Formula, Space group, Functional, Result
LaPtSb, Cmcm, DFT-HSE06, volume 25.3 Å³ per atom
Nb3B4, Immm, r2SCAN+D3(BJ)-ATM, energy of formation -0.85 eV per atom